Calculated properties

formula & space group & case & functional & remark & surface energy σ [J m⁻²] \\
\hline
tetragonal Co2 Ge1 P1 Sr1 & I4mm, no. 107 & (100) slab, film thickness 3.8 Å & DFT (r2SCAN) & - & 1.41 \\
tetragonal Au2 Mg1 Sc2 & P4/mbm, no. 127 & (100) slab, film thickness 7.6 Å & DFT (PBEsol) & - & 1.56 \\
WMoGe2Si2 & P4/mmm & (110) surface, 4.6 Å film & DFT (PBEsol) & - & 2.15 \\
tetragonal Mg2 Rh1 & I4/mmm, no. 139 & (110) slab, film thickness 11.2 Å & DFT (PBEsol) & - & 1.47 \\
tetragonal Ge3 Ru1 Sr1 & I4mm, no. 107 & (100) slab, film thickness 13.3 Å & WC & doubtful: it includes the strain energy of another functional's geometry & 1.01 \\
rhombohedral BaTiF6 (barium hexafluorotitanate) & R-3m, no. 166 & (11-20) slab, film thickness 7.4 Å & vdW-DF-cx & doubtful: it includes the strain energy of another functional's geometry & 0.35 \\
tetragonal Ni1 Ru1 Y2 & P4/mmm, no. 123 & (110) slab, film thickness 7.1 Å & DFT (r2SCAN) & doubtful: it includes the strain energy of another functional's geometry & 1.59 \\
Mg2AgGaS4 & I-42m & (100) surface, 5.7 Å film & DFT-LDA & doubtful: it includes the strain energy of another functional's geometry & 1.02 \\
TaMo8 & I4/mmm & (110) surface, 13.3 Å film & SevenNet-0 (machine-learned potential) & - & 2.49 \\
tetragonal Ca1 Ni1 Ru1 Si2 & I-4m2, no. 119 & (100) slab, film thickness 4.0 Å & DFT (PBEsol) & - & 1.85 \\
monoclinic Ca2 O8 Zr3 & C2/m, no. 12 & (100) slab, film thickness 5.2 Å & SG4 & doubtful: it includes the strain energy of another functional's geometry & 0.69 \\
tetragonal Cu2 Lu1 Si2 & I4/mmm, no. 139 & (100) slab, film thickness 5.8 Å & DFT (PBEsol) & - & 1.89 \\
Nb2Al3 & C2/m & (100) surface, 3.5 Å film & DFT-LDA & doubtful: it includes the strain energy of another functional's geometry & 2.18 \\
trigonal Ba1 O6 Pt1 Te1 & P312, no. 149 & (11-20) slab, film thickness 7.9 Å & HISS & doubtful: it includes the strain energy of another functional's geometry & 1.54 \\
tetragonal Rh1 Ta1 & P4/mmm, no. 123 & (101) slab, film thickness 4.6 Å & hybrid DFT (HSE06) & doubtful: it includes the strain energy of another functional's geometry & 2.34 \\
monoclinic Ni5 Pt4 & C2/m, no. 12 & (110) slab, film thickness 13.3 Å & EAM (force field) & - & 2.80 \\
tetragonal Cu1 Hf1 Pd1 & I4mm, no. 107 & (110) slab, film thickness 14.3 Å & DFT (PBEsol) & - & 1.77 \\
monoclinic Cs2 S4 Sr1 Zn2 & C2/m, no. 12 & (010) slab, film thickness 6.1 Å & HISS & doubtful: it includes the strain energy of another functional's geometry & 0.55 \\
tetragonal Co3 Ta1 & I4/mmm, no. 139 & (100) slab, film thickness 9.0 Å & EAM (force field) & - & 2.20 \\
Ti3Sn & I4/mmm & (100) surface, 8.0 Å film & WC & doubtful: it includes the strain energy of another functional's geometry & 1.78 \\
orthorhombic Ag2 Ge1 S1 Te2 & Cmc21, no. 36 & (100) slab, film thickness 13.0 Å & hybrid DFT (HSE06) & - & 0.07 \\
tetragonal Cu4 Ni2 Y1 & I4/mmm, no. 139 & (101) slab, film thickness 11.3 Å & DFT (PBEsol) & - & 1.94 \\
monoclinic As1 Ga3 In2 P4 & Cm, no. 8 & (010) slab, film thickness 4.0 Å & DFT-LDA & doubtful: it includes the strain energy of another functional's geometry & 0.67 \\
tetragonal In1 Zn1 Zr2 & P4/mmm, no. 123 & (110) slab, film thickness 6.4 Å & r²SCAN+D3(BJ) & - & 1.74 \\
trigonal C1 N2 Nb1 Ta2 & P3m1, no. 156 & (11-20) slab, film thickness 8.9 Å & DFT (r2SCAN) & - & 3.04 \\
thortveitite-type scandium pyrogermanate & C2/m, no. 12 & (110) slab, film thickness 5.1 Å & rigid-ion Morse (force field) & - & 1.04 \\
hexagonal In1 Rh1 U1 & P-62m, no. 189 & (10-10) slab, film thickness 6.2 Å & PET-OMat-S (machine-learned potential) & - & 1.25 \\
tetragonal In1 Sb1 Sn2 & I-42d, no. 122 & (110) slab, film thickness 7.0 Å & hybrid DFT (HSE06) & doubtful: it includes the strain energy of another functional's geometry & 0.49 \\
tetragonal Ga1 In1 Pd2 & P4/mmm, no. 123 & (110) slab, film thickness 8.7 Å & hybrid DFT (HSE06) & doubtful: it includes the strain energy of another functional's geometry & 0.91 \\
Ga2SnTe & I-42d & (110) surface, 8.7 Å film & DFT-LDA & doubtful: it includes the strain energy of another functional's geometry & 0.59 \\
RbCuO2 & C2/c & (100) surface, 15.9 Å film & DFT (PBEsol) & - & 0.48 \\
ScInAl & P-6m2 & (11-20) surface, 7.0 Å film & N12-SX & doubtful: it includes the strain energy of another functional's geometry & 1.16 \\